{"formula": "ordered Mg0.25Zn0.75WO4", "sg": "P2, #3", "case": "neutral antisite Zn on the W sublattice (Zn_W) (site 1 of 3), vs. pure elements, 24 atoms/cell", "xc": "r2SCAN meta-GGA", "remark": "doubtful", "E_f [eV]": 11.08}
{"formula": "(001)-oriented Bi3GaO6 surface", "sg": "P21/c, #14", "case": "d_slab = 12.2 Å", "xc": "HISS+SOC", "calculated Eg (direct) [eV]": 3.287}